First-principles data

Crystal, Symmetry, Method, Result
LuPaO4, C2/m, hybrid DFT (HSE06), calculated direct gap Eg^dir 4.70 eV
Cs2CrSnCl6, C2/c, r²SCAN+U+rVV10, volumetric mass density 3.62 g/cc; signed distance to the hull of all other phases (positive above) 18 meV atom⁻¹
AgAuIn2Se4, Pc, r²SCAN+rVV10, net magnetic moment μ 0.00 μB per atom
TaCr2C2, Cmcm, DFT (r2SCAN), cell volume per atom 10.9 Å³/atom